{"formula": "monoclinic TiSiO4", "sg": "C2/m", "xc": "DFT-PBEsol", "calculated minimum direct band gap [eV]": 2.744}
{"formula": "wurtzite AlP", "sg": "P63mc", "case": "-1.2% biaxial strain parallel to (11-20)", "experiment": "unstrained AlP (phase not stated): smallest direct gap = 3.62 eV (77 K)", "xc": "DFT-r2SCAN", "calculated minimum direct band gap [eV]": 2.829}
{"formula": "Ge2Si", "sg": "P-3m1", "xc": "DFT-HSE06", "calculated minimum direct band gap [eV]": 1.386}
{"formula": "1T-SnSSe", "xc": "HSE06@PBE", "calculated minimum direct band gap [eV]": 1.553}
{"formula": "hexagonal Cs3Cl2I", "sg": "P-6m2", "xc": "HSE06@PBE", "calculated minimum direct band gap [eV]": 4.607}
{"formula": "monoclinic ordered GaP0.4As0.4Sb0.2", "sg": "Cm", "case": "(001) biaxial strain, ε∥ = +2%, ε⊥ = 0", "xc": "HSE06@PBE", "calculated minimum direct band gap [eV]": 1.025}
{"formula": "trigonal ordered Ga0.5Al0.5N", "sg": "P3m1", "xc": "DFT (LDA)", "calculated minimum direct band gap [eV]": 3.018}
{"formula": "InGaSSe", "sg": "R3m", "case": "+1.6% biaxial strain in the (0001) plane", "xc": "HSE06@PBE", "calculated minimum direct band gap [eV]": 0.897}
{"formula": "2H-SnS2", "sg": "P-3m1", "case": "+3.6% shear, axes [1-100] and [0001]", "experiment": "unstrained SnS2 (CdI2 type (C6), P-3m1): smallest direct gap = 2.88 eV (direct transition, optical absorption)", "xc": "DFT (LDA)", "calculated minimum direct band gap [eV]": 1.593}
{"formula": "tetragonal YSc2N3", "sg": "I4/mmm", "xc": "PBE0", "calculated minimum direct band gap [eV]": 2.049}
{"formula": "monoclinic ordered Sn0.5Ge1.5SiN4", "sg": "Pm", "case": "-1.5% strain along [100], no Poisson relaxation", "xc": "HSE06@PBE", "calculated minimum direct band gap [eV]": 3.677}
{"formula": "As3N5", "sg": "Imm2", "case": "-2.4% biaxial strain in the (100) plane", "xc": "PBE0@PBE", "calculated minimum direct band gap [eV]": 3.486}
{"formula": "GeSe", "case": "two-dimensional structure", "xc": "DFT-HSE06", "calculated minimum direct band gap [eV]": 1.287}
{"formula": "trigonal AlBN2", "sg": "P3m1", "xc": "DFT-PBE", "calculated minimum direct band gap [eV]": 5.061}
{"formula": "cubic LiLu4AlSe8", "sg": "F-43m", "case": "+1.2% biaxial strain parallel to (110)", "xc": "DFT-PBE", "calculated minimum direct band gap [eV]": 0.536}
{"formula": "tetragonal ordered ZnS0.5Se0.5", "sg": "P-4m2", "case": "(001) biaxial strain, ε∥ = +2%, ε⊥ = 0", "xc": "HSE06@PBE", "calculated minimum direct band gap [eV]": 2.347}